DFT results

According to r2SCAN meta-GGA, intermetallic Rh$_3$Cu (11$\bar{2}$0) (P$\bar{6}$m2) (6.7 Å film) has a mean nearest-neighbour distance of 2.544 Å, a z$_{max}$ − z$_{min}$ of the slab's atomic positions of 5.134 Å and a closest atom–atom distance of 2.457 Å. At the HSE06 hybrid DFT level, the (0001) surface of Ba$_2$NiF$_6$ (barium nickel fluoride) (P$\bar{3}$m1) (9.0 Å film) shows a mean nearest-neighbour distance of 2.155 Å, a z$_{max}$ − z$_{min}$ of the slab's atomic positions of 6.647 Å and a closest atom–atom distance of 1.975 Å. At the HSE06 hybrid DFT level, Ga$_5$NPAs$_3$ (010) (Imm2) (7.6 Å film) shows a mean nearest-neighbour distance of 2.256 Å, a z$_{max}$ − z$_{min}$ of the slab's atomic positions of 7.163 Å and a closest atom–atom distance of 1.912 Å. According to r2SCAN meta-GGA, intermetallic Ta$_2$Nb$_7$ (010) (C2/m) (4.6 Å film) has a mean nearest-neighbour distance of 2.689 Å, a z$_{max}$ − z$_{min}$ of the slab's atomic positions of 2.231 Å and a closest atom–atom distance of 2.677 Å. At the DFT (PBEsol) level, the (100) surface of CsCo2S2 (I4/mmm) (5.6 Å film) shows a mean nearest-neighbour distance of 2.384 Å, a z$_{max}$ − z$_{min}$ of the slab's atomic positions of 4.597 Å and a closest atom–atom distance of 2.058 Å. At the r2SCAN meta-GGA level, the (11$\bar{2}$0) surface of TaFeGe (tantalum iron germanide) (P6$_3$mc) (8.1 Å film) shows a mean nearest-neighbour distance of 2.479 Å, a z$_{max}$ − z$_{min}$ of the slab's atomic positions of 6.586 Å and a closest atom–atom distance of 2.374 Å. According to DFT (PBEsol), a slab cut parallel to the (110) plane of intermetallic Y$_4$AgAl$_3$ (about 10 Å thick, with Cd for the outermost Al) has a mean nearest-neighbour distance of 3.040 Å, a distance between the outermost atomic planes of 7.681 Å and a d$_{NN}$ between a substituted site and the rest of the film of 3.078 Å. According to r2SCAN meta-GGA, the (001) surface of Na$_2$Li$_2$HfO$_4$ (sodium lithium hafnium oxide) (C2/m) (18.4 Å film) has a mean nearest-neighbour distance of 2.033 Å, a z$_{max}$ − z$_{min}$ of the slab's atomic positions of 16.78 Å and a closest atom–atom distance of 1.856 Å.